Simulation summary

Compound; Symmetry; Case; Functional; Remark; Isotropic part of the ¹¹⁵In hyperfine interaction [MHz]; Axial hyperfine parameter b for indium-115 (with A∥ = a + 2b) [MHz]
bixbyite In2O3; Ia-3; Al on In's site next to N on O's site, charge 0, spin 1/2, on the In site with 6 O at a mean 2.18 Å, about C1 symmetry, nucleus: In with 1 N at 2.16 Å and 5 O at 2.16 to 2.24 Å, 2.16 Å from the atom with the most spin; PBEsol on HSE06 geometries; the isotropic part lacks core polarization; -205; -0.47
InP; -; P vacancy neighboring a S dopant on a P site, charge +1, spin 1/2, about C1 symmetry, nucleus: In with 4 P at 2.55 to 2.56 Å, 4.23 Å from the atom with the most spin; hybrid DFT (HSE06); "this charge is never the stable one; the isotropic part lacks core polarization"; 116; 7.09
InGaZnO4; P2/m, No. 10; Zn antisite on the Ga site neighboring a W dopant on an In site, Ga and Zn ordered in rows, charge 0, spin 1, on the In site with 6 O at a mean 2.19 Å, about Cs symmetry, nucleus: In with 6 O at 2.14 to 2.21 Å, 3.32 Å from the atom with the most spin, mean of 2 alike; hybrid DFT (HSE06); "sensitive to the k-mesh; the isotropic part lacks core polarization"; 272; 2.98
diamond-cubic Ge; Fd-3m; In on Ge's site next to N on Ge's site, at the measured lattice, charge -1, spin 1/2, about C3v symmetry, nucleus: In with 1 N at 2.32 Å and 3 Ge at 2.60 Å, part of the defect, 3.46 Å from the atom with the most spin; r2SCAN on HSE06 geometries; "the cell is far too small for this state; sensitive to the k-mesh; rough, as it's sensitive to the k-mesh; the isotropic part lacks core polarization; in a test radical the isotropic part was over 25% off the all-electron value"; -19.6; 7.24